- AlN [P6₃mc, hexagonal], magnesium interstitial at an a-type edge dislocation threading along [0001], Burgers vector 1/3⟨11-20⟩, line along [0001], glide plane (1-100), core structure: 4 ring, one defect per 10.0 Å of line: r2SCAN meta-GGA Mg nearest-neighbour distance at the dislocation core (q = 0) 2.02 Å, net atomic charge of Mg at the dislocation core from Löwdin population analysis, charge state 0 1.62 e, core-centre distance of the minimum-energy site, charge 0 2.5 Å, percentage excess in Voronoi volume, in the pristine core, at its preferred site in charge state 0 9.2 %
- perovskite SrZrO₃ with 2 Ta substituting for Zr and 1 Sr vacancy per 8 formula units, lowest-energy configuration found, zero stress, space group P1: HSE06 on r2SCAN+rVV10 geometries (remark: not checked against measurements) theoretical band gap 4.95 eV